Simulation summary

[r2SCAN] Sc located at the Σ5 (001) twist grain boundary of bcc Mo, one solute atom per 0.99 nm² (remark: this method missed its lab check): segregation energy at the most stable site, relative to a substitutional site in bulk Mo (negative = favorable segregation) = -0.45 eV